Computed values

r²SCAN on HSE06 geometries gives Ta_Zr-La_Zr in monoclinic ZrO2 (charge +1, spin 1/2, about C1 symmetry, nucleus: Zr with 7 O at 2.01 to 2.38 Å, 2.22 Å from the atom with the most spin) (remark: hardly checked against measurements for such a metal; a lower, rearranged state exists; the isotropic part is numerically unsure by about 3 MHz; the isotropic part lacks core polarization; in a test radical the isotropic part was over 25% off the all-electron value) an isotropic ⁹¹Zr hyperfine coupling a of 3.34 MHz.
r²SCAN on HSE06 geometries gives Va_Si-P_Si in ZrSiO4 (space group I4_1/amd) (charge 0, spin 1/2, about Cs symmetry, nucleus: Zr with 8 O at 2.11 to 2.27 Å, 4.83 Å from the atom with the most spin) (remark: the isotropic part is numerically unsure by about 3 MHz; the isotropic part lacks core polarization; in a test radical the isotropic part was over 25% off the all-electron value) an isotropic ⁹¹Zr hyperfine coupling a of 0.37 MHz.
PBEsol on HSE06 geometries predicts that H_i-Y_Hf in ordered Hf0.5Zr0.5O2 (space group Pc) (polar orthorhombic phase, Hf and Zr in alternate (001) planes, charge +1, spin 1/2, about C1 symmetry, nucleus: Zr with 7 O at 2.06 to 2.24 Å, 2.16 Å from the atom with the most spin) (remark: the isotropic part is numerically unsure by about 3 MHz; the isotropic part lacks core polarization) has an isotropic ⁹¹Zr hyperfine coupling a of 9.17 MHz.